DFT results

## As3B4P (space group Pmc21, No. 26)
r2SCAN results
magnetic moment: 0.00 μB per atom

## AlCuMgS3Se2Zn2 (space group C2221, No. 20)
HSE06 results
magnetic moment: 0.00 μB per atom

## Rh2Ta (space group Pnma, No. 62)
r2SCAN results
magnetic moment: 0.00 μB per atom

## KCu3Ni3Sc(P2O7)4 (space group P2)
r2SCAN+U results
remark: the magnetic order is undecided
magnetic moment: 0.07 μB per atom

## MoTe (space group P63/m, No. 176)
r2SCAN results
magnetic moment: 0.00 μB per atom

## Cu9Ga2IrNi4 (space group Cmmm, No. 65)
r2SCAN+rVV10 results
magnetic moment: 0.00 μB per atom

## SrMg2Al2N4 (space group P4/m)
r2SCAN results
magnetic moment: 0.00 μB per atom

## Dy2NaO4Rb (space group R-3m, No. 166)
r2SCAN results
remark: 4f moments left out
magnetic moment: 0.00 μB per atom

## BrCs2PrTe2 (space group P-3m1, No. 164)
r2SCAN+rVV10 results
remark: 4f moments left out
magnetic moment: 0.00 μB per atom

## RbSr3Cu11AuO16 (space group Cm)
HSE06 results
magnetic moment: 0.03 μB per atom

## O7Sn2Tl2 (space group Fd-3m, No. 227)
HSEsol results
magnetic moment: 0.00 μB per atom

## AsBa4Mg3O (space group I4/mcm, No. 140)
r2SCAN+rVV10 results
magnetic moment: 0.00 μB per atom

## N3Rh2Ti2V2 (space group P-3m1, No. 164)
r2SCAN results
remark: the magnetic order is undecided
magnetic moment: 0.00 μB per atom

## In2Pt3 (space group P63/mmc, No. 194)
r2SCAN results
magnetic moment: 0.00 μB per atom

## Ca3N2 (space group Pbcn)
r2SCAN results
magnetic moment: 0.00 μB per atom

## Ir9O (space group Pmmn, No. 59)
r2SCAN results
magnetic moment: 0.00 μB per atom

## Mg63N48SiZn8 (space group P3, No. 143)
r2SCAN results
magnetic moment: 0.00 μB per atom

## KAs (space group P212121)
r2SCAN results
magnetic moment: 0.00 μB per atom

## N2NbSc (space group P63/mmc, No. 194)
PBEsol results
magnetic moment: 0.00 μB per atom

## Ag2ZnO2 (space group P41212)
HSE06 results
magnetic moment: 0.00 μB per atom

## LiAlB8 (space group Pmn21)
r2SCAN results
magnetic moment: 0.00 μB per atom

## Co16MoO37Te7 (space group P1, No. 1)
r2SCAN+U+rVV10 results
magnetic moment: 0.00 μB per atom

## Ti3Ta13Hg4 (space group Pmm2)
PBEsol results
magnetic moment: 0.00 μB per atom

## BaCN2 (space group R-3m)
r2SCAN results
magnetic moment: 0.00 μB per atom

## Hf3N4 (space group C2/m, No. 12)
r2SCAN+rVV10 results
magnetic moment: 0.00 μB per atom

## Cs4MgCd5Te8 (space group I222)
r2SCAN+rVV10 results
magnetic moment: 0.00 μB per atom

## B1 OSr
r2SCAN+rVV10 results
magnetic moment: 0.00 μB per atom

## AlGaMo (space group I41/amd, No. 141)
r2SCAN results
magnetic moment: 0.00 μB per atom

## Be2HgTe3 (space group I-4m2, No. 119)
r2SCAN+rVV10 results
magnetic moment: 0.00 μB per atom

## FeLiO2 (space group Fd-3m, No. 227)
r2SCAN+U results
magnetic moment: 1.25 μB per atom

## MgHg2Cd8TcS12 (space group P1)
HSEsol results
magnetic moment: 0.00 μB per atom

## LaN2Ta (space group R-3m, No. 166)
r2SCAN results
magnetic moment: 0.00 μB per atom